DFT-HSE06 gives the (110) facet of Ti3MoN2 (space group C2/m) (11.3-Å-thick slab) a vacuum work function of 3.25 eV.

DFT-PBEsol gives the (100) facet of TaV5C4 (space group C2/m) (6.1-Å-thick slab) a vacuum work function of 4.33 eV.